Simulation summary

Compound	Space group	System	Theory	Remark	Relaxation energy in charge state -2, from the equilibrium geometry of charge state -3 [eV]	Huang–Rhys factor in charge state -2, starting from the geometry of charge state -3	Effective phonon frequency ħΩ for charge state -2 in the -2/-3 configuration coordinate diagram [meV]	Relaxation energy in charge state -3, from the equilibrium geometry of charge state -2 [eV]	Huang–Rhys factor in charge state -3, starting from the geometry of charge state -2	Effective phonon frequency ħΩ for charge state -3 in the -2/-3 configuration coordinate diagram [meV]
wurtzite AlN	P63mc	C-for-Al substitution, net spin 1 μB at charge -2 and 0 μB at charge -3, in a metastable form at charge -2	HSE06 hybrid DFT	one charge is never the lowest (negative U); such values missed their lab check	0.99	16	55	1.06	15	62